DFT results

Si$_{28}$B$_6$P$_4$O$_{75}$ model of BPSG with three B and two P for every 14 Si, reaction P-O + H2S → P-SH + H-O of one molecule with one P-O bond, at one 1.58 Å bond picked for a low transition state, with the attacked P bonded to 4 O, and the leaving O to 1 P and 1 Si at an angle of 131° to the bond; PBE0-D3(BJ) on r2SCAN+rVV10 geometries (remark: not checked against measurements; the glass is a bond-switching model); pre-reactive complex energy relative to the separated reactants (free molecule and empty glass) -0.51 eV